Calculated properties

α-Ti [P63/mmc], He migration by the interstitial mechanism, path: the lowest for long-range travel; RPBE (remark: a rival form or path lies close; the same calculation in PBEsol missed its lab check); lowest principal value of the saddle's elastic dipole less the ground state's orientation average (positive if it expands the crystal): -0.8 eV; middle principal value of the saddle's elastic dipole less the ground state's orientation average (positive if it expands the crystal): 0.0 eV; highest principal value of the saddle's elastic dipole less the ground state's orientation average (positive if it expands the crystal): 1.7 eV
V_O near the a-Y2O3/a-SiO2 interface, 4.3 Å deep in the a-Y2O3 layer measured from interface 1, bonded to 3 Y; HSE06 (remark: one site in one model; shallow levels aren't counted; a lower structure may be missing); stable charge with the Fermi level at the VBM of amorphous Y2O3: 2 e; stable charge with the Fermi level at the CBM of amorphous Y2O3: 0.00 e
inward diffusion of F at the Si-terminated PtSi(011) surface, axes b < a < c, the most weakly bound atom of an adsorbed layer of 10.1 F atoms/nm² (8 per cell), with the others left on the surface, from its most stable site on the surface to that up to 2.37 Å deep; BEEF-vdW + harmonic transition-state theory on rescaled rev-vdW-DF2 geometries and vibrations (remark: not checked against measurements; the layer reconstructs the surface, and other reconstructions may be lower; metastable, as a structure with a displaced host atom lies lower; the saddle leads to a state with a displaced host atom; the saddle leads to a state with another adatom moved); log10 of the rate constant in s⁻¹ (200 °C): -19.5; log10 of the rate constant in s⁻¹ (300 °C): -13.8; log10 of the rate constant in s⁻¹ (400 °C): -9.8
amorphous In-Ga-Zn oxide (In:Ga:Zn = 3:1:1), Ga atom (with a share of the trapped electrons; neighbours O at 1.87, 1.94 and 2.11 Å; nearest metal Zn at 2.33 Å; 1.09 Å from the defect) at an O vacancy with one H 3.9 Å away (charge -1; as H on metal; the missing O was bonded to 2 In and 1 Zn; the metals nearest to the vacant site are Ga at 1.1 Å, Zn at 1.8 Å, Zn at 2.0 Å, In at 3.3 Å and Zn at 3.4 Å); r²SCAN (remark: such values missed their lab check; a learned potential made the glass; it may ionize in a larger cell; metals trap two of the electrons, and in HSE06 such forms are almost never as stable as charge +1; the sign means little, as η is near 1); quadrupole coupling C_Q of ⁷¹Ga: 35.6 MHz; field-gradient asymmetry η: 0.95